Simulation summary

Q: What does DFT-r2SCAN give for Sr3LaAu4 (No. 229)?
A: The field gradient Vzz (Au) is -2.82 ×10²¹ V/m².

Task: estimate the DFT-r2SCAN result for Ti4Pd3Au2 (C2/m).
Answer: field gradient Vzz (Au) -5.34 ×10²¹ V/m², field gradient's asymmetry (Au) 0.37, quadrupole coupling size (Au) 70.6 MHz and highest NQR line (Au) 36.1 MHz

Q: What does DFT-r2SCAN give for Ca2Ni3IrP4 (No. 115)?
A: The field gradient Vzz (Ir) is -13.1 ×10²¹ V/m² and the field gradient's asymmetry (Ir) is 0.00.

Q: What does DFT-r2SCAN give for iridium(III) sulfide (No. 60)?
A: The field gradient Vzz (Ir) is 3.96 ×10²¹ V/m², the field gradient's asymmetry (Ir) is 0.99, the quadrupole coupling size (Ir) is 78.1 MHz and the highest NQR line (Ir) is 44.9 MHz.

Q: What does DFT-r2SCAN give for Zr4AgAuC2 (No. 38)?
A: The field gradient Vzz (Au) is 18.2 ×10²¹ V/m², the field gradient's asymmetry (Au) is 0.40, the quadrupole coupling size (Au) is 240 MHz and the highest NQR line (Au) is 123 MHz.

Task: estimate the DFT-r2SCAN result for spinel FeCr2S4 (Fd-3m).
Answer: field gradient Vzz (S) 1.08 ×10²¹ V/m², field gradient's asymmetry (S) 0.29, quadrupole coupling size (S) 1.81 MHz and highest NQR line (S) 0.918 MHz

Q: What does DFT-r2SCAN give for SrScPt2Zn (No. 119)?
A: The field gradient Vzz (Pt) is -24.4 ×10²¹ V/m² and the field gradient's asymmetry (Pt) is 0.93.

Q: What does DFT-r2SCAN give for PtAg2Au4 (C2/m)?
A: The field gradient Vzz (Pt) is 2.81 ×10²¹ V/m² and the field gradient's asymmetry (Pt) is 0.20.

Task: estimate the r2SCAN+rVV10 result for PtAuBi4 (No. 14).
Answer: field gradient Vzz (Pt) -2.62 ×10²¹ V/m² and field gradient's asymmetry (Pt) 0.58

Q: What does DFT-r2SCAN give for Y3MgAgAu2Cd2 (No. 38)?
A: The field gradient Vzz (Au) is 21.2 ×10²¹ V/m², the field gradient's asymmetry (Au) is 0.18, the quadrupole coupling size (Au) is 281 MHz and the highest NQR line (Au) is 141 MHz.

Task: estimate the r2SCAN+rVV10 result for Hg2SiF5 (No. 8).
Answer: field gradient Vzz (Hg) -28.9 ×10²¹ V/m², field gradient's asymmetry (Hg) 0.36, quadrupole coupling size (Hg) 271 MHz, highest NQR line (Hg) 138 MHz, field gradient Vzz (Si) 0.35 ×10²¹ V/m² and field gradient's asymmetry (Si) 0.54

Q: What does DFT-r2SCAN give for Zr3MnIr2 (P4/mmm)?
A: The field gradient Vzz (Ir) is -10.6 ×10²¹ V/m² and the field gradient's asymmetry (Ir) is 0.00.

Task: estimate the DFT-r2SCAN result for Sr8PdAu2 (No. 12).
Answer: field gradient Vzz (Au) -11.6 ×10²¹ V/m² and field gradient's asymmetry (Au) 0.34

Q: What does DFT-r2SCAN give for Ca4IrAg (No. 15)?
A: The field gradient Vzz (Ir) is -30.6 ×10²¹ V/m², the field gradient's asymmetry (Ir) is 0.11, the quadrupole coupling size (Ir) is 603 MHz and the highest NQR line (Ir) is 302 MHz.

Task: estimate the DFT-r2SCAN result for Mg2Pt2In (Immm).
Answer: field gradient Vzz (Pt) -26.6 ×10²¹ V/m² and field gradient's asymmetry (Pt) 0.95

Task: estimate the DFT-r2SCAN result for CaYAuIn (No. 99).
Answer: field gradient Vzz (Au) 3.85 ×10²¹ V/m², field gradient's asymmetry (Au) 0.00, quadrupole coupling size (Au) 50.9 MHz and highest NQR line (Au) 25.4 MHz